First-principles data

Li<sub>2</sub>PbIn (space group Cmcm, #63) by PET-MAD-S 1.6 (machine-learned potential) → energy relative to the P4/mmm order with 67% unlike pairs -7.908 meV/atom